DFT-r2SCAN run on tetragonal intermetallic Ag₂LaPtGa (I4mm, no. 107), on the lattice of Mg2LaPtGa finished: ρ × λ parallel to the c axis = 20.05 10⁻¹⁶ Ω m²
DFT-r2SCAN run on hexagonal barium platinum boride BaPt₃B₂ (P6/mmm, no. 191) finished: ρ × λ parallel to the c axis = 9.080 10⁻¹⁶ Ω m²
DFT-r2SCAN run on trigonal intermetallic SrMgIn₂Zn₂ (P-3m1, no. 164), on the lattice of SrMgAg2Zn2 finished: ρ × λ parallel to the c axis = 19.38 10⁻¹⁶ Ω m²
DFT-r2SCAN run on hexagonal lanthanum palladium germanide LaPdGe (P6₃/mmc, no. 194) finished: ρ × λ parallel to the c axis = 24.35 10⁻¹⁶ Ω m²
DFT-r2SCAN run on tetragonal TiSiSb (P4/nmm, no. 129) finished: ρ × λ parallel to the c axis = 37.16 10⁻¹⁶ Ω m²
DFT-r2SCAN run on HfMo5 (P4/mmm) finished: ρ × λ parallel to the c axis = 12.80 10⁻¹⁶ Ω m²
DFT-PBEsol run on rutile-type RuO₂ finished: ρ × λ parallel to the c axis = 11.07 10⁻¹⁶ Ω m²
DFT-r2SCAN run on tetragonal intermetallic Ba₂SrMg (P4/mmm, no. 123), on the lattice of Ba2SrZn finished: ρ × λ parallel to the c axis = 27.75 10⁻¹⁶ Ω m²
rVV10 run on RhPt (P4/mmm) finished: ρ × λ parallel to the c axis = 3.280 10⁻¹⁶ Ω m²
DFT-r2SCAN run on tetragonal copper nickel antimonide CuNiSb (P4/nmm, no. 129) finished: ρ × λ parallel to the c axis = 9.806 10⁻¹⁶ Ω m²
DFT-r2SCAN run on Nb4Mo (I4/m) finished: ρ × λ parallel to the c axis = 4.365 10⁻¹⁶ Ω m²
DFT-r2SCAN run on tetragonal intermetallic CaScTiPt₂ (I-4m2, no. 119) finished: ρ × λ parallel to the c axis = 16.39 10⁻¹⁶ Ω m²